initially clean m-ZrO$_{2}$(001) with 0.9 HF/nm² adsorbed (rearranged structure), in-plane supercell area: 1.07 nm2 | r2SCAN+rVV10 (remark: from a provisional projection) | average F–Zr ICOHP of added F bonded to 2 Zr: -2.93 eV | mean F-Zr bond order (ICOBI) for added F bonded to 2 Zr: 0.34
F/ZrN(100) with 2.4 F atoms nm⁻² adsorbed on the originally clean surface, in-plane supercell area: 0.84 nm2 | r2SCAN+rVV10 (remark: from a provisional projection) | average F–Zr ICOHP of added F bonded to 1 Zr: -6.38 eV | mean F-Zr bond order (ICOBI) for added F bonded to 1 Zr: 0.78